Within GGA-PBE, trigonal InGaAlN3 in P3m1, No. 156 (+1.5% equibiaxial strain in (0001)) is found to have an E(ε) − E(0) of 5.268 meV/atom and an average in-plane stress (tensile positive) of 4.644 GPa.
Within PET-MAD-S 1.6 (machine-learned potential), tetragonal LaPt2Si2 in P4/nmm, No. 129 (+3.6% shear, axes [001] and [110]) is found to have an E(ε) − E(0) of 4.584 meV/atom and a shear stress τ of 2.216 GPa.
Within r²SCAN, monoclinic Mg10TlIn in C2, No. 5 (-2.4% equibiaxial strain in (001)) (remark: doubtful) is found to have an E(ε) − E(0) of 6.272 meV/atom.
Within GGA-PBEsol, tetragonal Na2CaOF2 in P4/mmm, No. 123 (-0.5% equibiaxial strain in (001)) is found to have an E(ε) − E(0) of 0.454 meV/atom and an average in-plane stress (tensile positive) of -0.545 GPa.
Within PET-MAD-S 1.6 (machine-learned potential), monoclinic ordered Ta0.5Nb0.5C in Cm, No. 8 (-4.5% strain applied along the [100] axis) is found to have an E(ε) − E(0) of 18.45 meV/atom and a uniaxial tensile stress (negative in compression) of -12.54 GPa.
scheelite LaNbO4 (+2% equibiaxial strain in (001)) was studied in GGA-PBE, where its E(ε) − E(0) equals 7.203 meV/atom and its average in-plane stress (tensile positive) equals 4.060 GPa.
cubic RbCl in Pm-3m, No. 221 (+2.4% strain applied along the [110] axis) was studied in SevenNet-l3i5 (machine-learned potential), where its E(ε) − E(0) equals 0.914 meV/atom and its uniaxial tensile stress (negative in compression) equals 0.373 GPa.
Within GFN1-xTB (tight binding), orthorhombic ZrTi2VC4 in Pmmm, No. 47 (-2.4% equibiaxial strain in (001)) is found to have an E(ε) − E(0) of 17.46 meV/atom and an average in-plane stress (tensile positive) of -12.35 GPa.
MgGeN2 in P3m1 (-1.6% uniaxial strain along [0001]) was studied in GGA-PBE, where its E(ε) − E(0) equals 2.610 meV/atom and its uniaxial tensile stress (negative in compression) equals -3.858 GPa.
Within GGA-PBE, a 2D sheet of SnSe2 (in-plane εxx = εyy = +1%) is found to have an E(ε) − E(0) of 1.884 meV/atom and an average in-plane stress (tensile positive) of 0.699 N/m.
Within PET-OMAD-S (machine-learned potential), Sn4S5Se3 in R3m (-2.25% uniaxial strain along [1-100], other dimensions held) is found to have an E(ε) − E(0) of 3.121 meV/atom and a uniaxial tensile stress (negative in compression) of -1.888 GPa.
Within r²SCAN, cubic KTaO3 (-1.5% strain applied along the [111] axis) is found to have an E(ε) − E(0) of 2.484 meV/atom and a uniaxial tensile stress (negative in compression) of -4.178 GPa.
tetragonal KNbO3 in P4mm, No. 99 (+1.6% strain applied along the [100] axis) was studied in CHGNet 0.3.0+D3(BJ) (machine-learned potential), where its E(ε) − E(0) equals 2.448 meV/atom and its uniaxial tensile stress (negative in compression) equals 3.692 GPa.
orthorhombic BaMg14Ga in Amm2, No. 38 (+0.5% equibiaxial strain in (010)) was studied in PET-OMat-S (machine-learned potential), where its E(ε) − E(0) equals 0.212 meV/atom and its average in-plane stress (tensile positive) equals 0.277 GPa.
Within MACE-MPA-0 (machine-learned potential), monoclinic LaYNb2O8 in C2, No. 5 (+3.38% shear, axes [001] and [010]) is found to have an E(ε) − E(0) of 1.936 meV/atom and a shear stress τ of 1.347 GPa.
Within Stillinger-Weber (force field), a 2D sheet of ordered W0.5Mo0.5Se2 (in-plane εxx = εyy = +1%) is found to have an E(ε) − E(0) of 2.910 meV/atom and an average in-plane stress (tensile positive) of 1.422 N/m.
trigonal ordered W0.5Mo0.5N in P3m1, No. 156 (-3% equibiaxial strain in (10-10)) was studied in LDA, where its E(ε) − E(0) equals 26.90 meV/atom and its average in-plane stress (tensile positive) equals -9.807 GPa.
Within LDA, orthorhombic ordered Hf0.25Ti0.75O2 in C222, No. 21 (-1.2% strain applied along the [010] axis) is found to have an E(ε) − E(0) of 0.722 meV/atom and a uniaxial tensile stress (negative in compression) of -1.428 GPa.
Within PBE+D3(BJ), trigonal PtS2 in P-3m1, No. 164 (-1% equibiaxial strain in (0001)) is found to have an E(ε) − E(0) of 2.728 meV/atom and an average in-plane stress (tensile positive) of -2.455 GPa.
rhombohedral Ti3VWC5 in R3m, No. 160 (+4.5% shear, axes [0001] and [1-100]) was studied in PET-OMAD-S (machine-learned potential), where its E(ε) − E(0) equals 11.93 meV/atom and its shear stress τ equals 9.057 GPa.
monoclinic Y2TaNbO8 in C2, No. 5 (+1.5% strain applied along the [010] axis) was studied in GGA-PBE, where its E(ε) − E(0) equals 1.304 meV/atom and its uniaxial tensile stress (negative in compression) equals 2.456 GPa.
Within Tersoff (force field), monoclinic ordered Ge0.25Si0.75 in Cm, No. 8 (+1.5% strain along [100], no Poisson relaxation) is found to have an E(ε) − E(0) of 2.448 meV/atom and a uniaxial tensile stress (negative in compression) of 2.525 GPa.
Within GGA-PBE, ε-Ag3Sn in Pmmn (+4.5% biaxial strain in the (010) plane, other dimensions held) (remark: doubtful) is found to have an E(ε) − E(0) of 41.27 meV/atom.
Within r²SCAN, trigonal KRbAl2Ge2O8 in P3, No. 143 (+1% equibiaxial strain in (0001)) is found to have an E(ε) − E(0) of 0.833 meV/atom and an average in-plane stress (tensile positive) of 1.094 GPa.
Within LDA, Sn4Ge4Te9S3 in P1 (-3% uniaxial strain along [100]) (remark: doubtful: it includes the strain energy of another functional's geometry) is found to have an E(ε) − E(0) of -2.586 meV/atom.
monoclinic FeWSn2 in P21, No. 4 (+1.6% equibiaxial strain in (010)) was studied in PET-OMat-S (machine-learned potential), where its E(ε) − E(0) equals 4.955 meV/atom and its average in-plane stress (tensile positive) equals 2.692 GPa.
Within PET-OMat-S (machine-learned potential), a 2D sheet of LuNbSe4 (uniaxially strained in-plane by +1.5%, normal to a shortest lattice vector) is found to have an E(ε) − E(0) of 1.472 meV/atom and a σ2D (uniaxial, tensile positive) of 0.756 N/m.
Within PET-MAD-S 1.6 (machine-learned potential), monoclinic ordered TiSi0.5Ge0.5 in C2/m, No. 12 (+2% (001) biaxial strain, out-of-plane dimension fixed) is found to have an E(ε) − E(0) of 11.23 meV/atom and an average in-plane stress (tensile positive) of 5.651 GPa.
La2YAl3O9 in Cmmm (+2.4% biaxial strain in the (001) plane) was studied in GGA-PBE, where its E(ε) − E(0) equals 13.03 meV/atom and its average in-plane stress (tensile positive) equals 7.974 GPa.
Within GGA-PBE, MgZnTi2O6 in R3 (+0.5% biaxial strain in the (0001) plane) is found to have an E(ε) − E(0) of 0.522 meV/atom and an average in-plane stress (tensile positive) of 1.920 GPa.
Within SevenNet-l3i5 (machine-learned potential), monoclinic PbGe2SiO8 in C2, No. 5 (-0.5% strain applied along the [100] axis) is found to have an E(ε) − E(0) of 0.024 meV/atom and a uniaxial tensile stress (negative in compression) of -0.097 GPa.
monoclinic TaNbO5 in Pm, No. 6 (-1.5% equibiaxial strain in (001)) was studied in MACE-MPA-0 (machine-learned potential) (remark: doubtful), where its E(ε) − E(0) equals 8.532 meV/atom and its average in-plane stress (tensile positive) equals -6.035 GPa.